[r2SCAN+rVV10] (001) Tb7Cu3Te12 surface (P1, No. 1): surface energy per unit area = 0.30 J/m^2